We ran PBEsol + Boltzmann transport on fluorite CoSi2(110) with a flat, clean surface (primitive surface cell) (remark: the same calculation in r2SCAN missed its lab check on pure metals; the bare face reconstructs in a wider cell) and found that its diffuse scattering fraction 1 - p (0 for specular scattering) is 0.262, its resistivity increase due to surface scattering times film thickness, per surface, for thick films, averaged over the direction of current flow is 4.44 μΩ cm nm, its surface-scattering contribution to the resistivity–thickness product per surface, thick-film limit, current along [1-10] is 1.02 μΩ cm nm, its surface-scattering contribution to the resistivity–thickness product per surface, thick-film limit, current along [001] is 7.82 μΩ cm nm, its diffuse scattering fraction 1 - p before relaxation (0 for specular scattering) is 0.235 and its fully diffuse value of one surface's contribution to (ρ − ρ_0)d in a thick film is 16.96 μΩ cm nm.